First-principles data

Within LDA, the (100) surface of BeZnSn2As4 (I-42m) (5.8 Å film) (remark: doubtful: it includes the strain energy of another functional's geometry) is found to have a specific surface energy of 0.95 J/m^2.
V2TaNb2C5 (C2/m) was studied in HSE06, where its DOS within ~0.2 eV of E_F equals 0.236 states/eV per atom.
The (311) surface of PtIn2 (Fm-3m) (3.8 Å film) was studied in N12, where its DOS within ~0.2 eV of E_F equals 0.725 states/eV per atom.
Within PET-OMat-S (machine-learned potential), the (100) surface of Zr2Zn3 (Fdd2) (6.9 Å film) is found to have a specific surface energy of 1.48 J/m^2.
Within r2SCAN, a substitutional yttrium impurity at the strontium site in tetragonal O4 Sn1 Sr2 (P4₂/ncm) (1 in 8) is found to have a unit cell dimension a of 5.820 Å, a cell length c of 12.47 Å, an average distance from the impurity site to the 7 nearest atoms of 2.494 Å and a relative change in volume per atom of 1.361 %.
Within HSE06, Rb2SnAs2 (Ibam) is found to have a theoretical widest DOS gap near the Fermi level E_F of 1.490 eV and a theoretical energy separation between the highest filled and lowest empty states of 1.490 eV.
A substitutional antimony impurity at the germanium site in CuAl2-type FeGe₂ (1 in 16) was studied in r2SCAN, where its unit cell dimension a equals 5.982 Å, its cell length c equals 4.950 Å, its average distance from the impurity site to the 15 nearest atoms equals 2.979 Å and its relative change in volume per atom equals 2.603 %.
Within HISS, a substitutional silicon impurity at the gallium site in V₂GaC MAX phase (1 in 8) is found to have a DOS within ~0.4 eV of E_F of 0.404 states/eV per atom.